Computed values

* substitutional Cu on Ta sites at the (10-12) twin boundary of WC-type TaN, solute in place of a boundary-plane Ta atom, 1 per 0.69 nm²: r2SCAN (remark: not checked against measurements) segregation energy from a substitutional site in bulk TaN (negative if bound) -0.98 eV